DFT results

| formula | case | theory | remark | result |
|---|---|---|---|---|
| gas-phase reaction GeH3(nPr) → GeH4 + propene | - | r2SCAN-D4//PBE0-D3(BJ) | not checked against measurements | heat of reaction at 298 K (ΔH, negative if exothermic) 100.4 kJ mol⁻¹ |
| gas-phase reaction PH2F → PH + HF | - | ωB97M-V//PBE0-D3(BJ) | not checked against measurements | heat of reaction at 298 K (ΔH, negative if exothermic) 231.7 kJ mol⁻¹; ΔG (298 K, 1 bar) 194 kJ mol⁻¹; ΔG (500 K, 1 bar) 168 kJ mol⁻¹; ΔG (700 K, 1 bar) 141 kJ mol⁻¹ |
| gas-phase reaction GaCl2(NHEt) → GaCl2(NH2) + C2H4 | - | ωB97M(2)//PBE0-D3(BJ) | not checked against measurements | heat of reaction at 298 K (ΔH, negative if exothermic) 70.0 kJ mol⁻¹ |
| gas-phase reaction Si(CH3)3(N(C(CH3)(NCH(CH3)2))(CH(CH3)2)) → Si(CH3)3(N(C(CH3)(NCHCH3))(CH(CH3)2)) + CH3 | - | RPBE//PBE0-D3(BJ) | not checked against measurements | ΔH_rxn at 298 K 246.0 kJ mol⁻¹ |
| gas-phase reaction WO2HI → WO2 + HI | - | PBE0-D3(BJ) | not checked against measurements | heat of reaction at 298 K (ΔH, negative if exothermic) 371.0 kJ mol⁻¹; entropy change of the reaction at 298 K and 1 bar 139 J/(mol K) |
| gas-phase reaction MoOCl2 → MoOCl + Cl | - | optB88-vdW//PBE0-D3(BJ) | - | ΔH_rxn at 298 K 436.4 kJ mol⁻¹ |
| gas-phase reaction Al(CH3)2Br → Al(CH2)Br + CH4 | - | ωB97M-V//PBE0-D3(BJ) | not checked against measurements | ΔH_rxn at 298 K 293.6 kJ mol⁻¹ |
| the gas-phase reaction Se(SiMe3)2 + NH3 → Se(SiMe3)(NH2) + SiHMe3 | - | PBE0-D3(BJ) | not checked against measurements | heat of reaction at 298 K (ΔH, negative if exothermic) 173.1 kJ mol⁻¹; entropy change of the reaction at 298 K and 1 bar 29 J/(mol K) |
| gas-phase reaction MoO2I2 → MoOI2 + O | - | rev-vdW-DF2//PBE0-D3(BJ) | not checked against measurements | ΔH_rxn at 298 K 670.6 kJ mol⁻¹ |
| gas-phase reaction Si3H8 → SiH3SiH + SiH4 | - | ωB97M(2)//PBE0-D3(BJ) | - | ΔH_rxn at 298 K 223.4 kJ mol⁻¹ |
| the gas-phase protolysis Ru(C2H5)Cp(CO)2 + HI → RuCpI(CO)2 + C2H6 | - | r2SCAN-D4//ωB97X-D3(BJ) | the same calculation in ωB97M-V missed its lab check on transition metals' reaction enthalpies | heat of reaction ΔH at 298 K -134.7 kJ mol⁻¹ |
| the gas-phase reaction cyclo[C(CH(CH3)2)CH2CH2CH(CH3)CH2CH] → cyclo[C(CH(CH3)2)CH2CH2CH(CH3)CHCH] + H | - | ωB97M(2)//PBE0-D3(BJ) | not checked against measurements | ΔH_rxn at 298 K 353.1 kJ mol⁻¹ |
| the gas-phase reaction Al(CH2CHCH2)I2 → AlHI2 + CH2CCH2 | - | CCSD(T)//PBE0-D3(BJ) | not checked against measurements | ΔH_rxn at 298 K 169.2 kJ mol⁻¹ |
| the gas-phase reaction SiF3N(CH3)2 → SiF3N(CH2)(CH3) + H | - | r2SCAN+rVV10//PBE0-D3(BJ) | not checked against measurements | ΔH_rxn at 298 K 372.3 kJ mol⁻¹ |
| the gas-phase reaction TiCp(NMe2)3 + NH3 → TiCp(NH2)(NMe2)2 + HNMe2 | - | r2SCAN-D4//PBE0-D3(BJ) | not checked against measurements | heat of reaction at 298 K (ΔH, negative if exothermic) 2.8 kJ mol⁻¹ |
| gas-phase reaction tmeda → 2 CH3N(CH2)CH3 | tmeda: tetramethylethylenediamine | PBE0-D3(BJ) | not checked against measurements | ΔH_rxn at 298 K 279.8 kJ mol⁻¹; Δ_rS(298 K, 1 bar) 212 J/(mol K) |
| gas-phase reaction cyclo[C(CH2CH3)(SiI3)CHCHCHCH] → cyclo[C(CH2CH3)(SiI2)CHCHCHCH] + I | - | optB88-vdW//PBE0-D3(BJ) | not checked against measurements | ΔH_rxn at 298 K 266.8 kJ mol⁻¹ |
| gas-phase reaction Cd(OEt)2 → CdH(OEt) + MeCHO | - | ωB97M(2)//PBE0-D3(BJ) | not checked against measurements | heat of reaction at 298 K (ΔH, negative if exothermic) 48.8 kJ mol⁻¹ |
| gas-phase reaction MoOBr3 + NH3 → MoOBr2(NH2) + HBr | - | ωB97M(2)//PBE0-D3(BJ) | not checked against measurements | heat of reaction at 298 K (ΔH, negative if exothermic) 50.2 kJ mol⁻¹ |
| gas-phase oxidative addition Rh(hfac)(CO) + NH3 → RhH(hfac)(NH2)(CO) | hfac: hexafluoroacetylacetonate | PBE0-D3(BJ)//ωB97X-D3(BJ) | the same calculation in ωB97M-V missed its lab check on transition metals' reaction enthalpies | heat of reaction ΔH at 298 K -38.6 kJ mol⁻¹ |
| the gas-phase reaction Si(CH3)3(OCH(CH2N(CH3)2)(CH3)) → Si(CH3)3(OC(CH2)(CH3)) + HN(CH3)2 | - | ωB97M(2)//PBE0-D3(BJ) | not checked against measurements | ΔH_rxn at 298 K 64.2 kJ mol⁻¹ |
| gas-phase reaction GeH3(OEt) → GeH2 + EtOH | - | ωB97M(2)//PBE0-D3(BJ) | not checked against measurements | heat of reaction at 298 K (ΔH, negative if exothermic) 177.8 kJ mol⁻¹ |
| gas-phase reaction GaH2Et → GaH3 + C2H4 | - | ωB97M-V//PBE0-D3(BJ) | not checked against measurements | heat of reaction at 298 K (ΔH, negative if exothermic) 110.7 kJ mol⁻¹; ΔG (298 K, 1 bar) 74 kJ mol⁻¹; ΔG (500 K, 1 bar) 48 kJ mol⁻¹; ΔG (700 K, 1 bar) 23 kJ mol⁻¹ |
| the gas-phase reaction AlHI2 → AlI + HI | - | r2SCAN+rVV10//PBE0-D3(BJ) | the same calculation in ωB97M-V missed its lab check | ΔH_rxn at 298 K 218.9 kJ mol⁻¹ |